Simulation summary

Crystal, Space group, Functional, "r2SCAN electron-phonon resistivity at 300 K in the lowest-resistivity direction, including any SOC correction [μΩ·cm]"
Zr4N, "Cmce, #64", r²SCAN, 47.99
Nb2BS, P63/mmc, r²SCAN, 17.20
HoIn3, Pm-3m, r²SCAN, 12.75
Y4As3, "R-3m, #166", r²SCAN, 35.42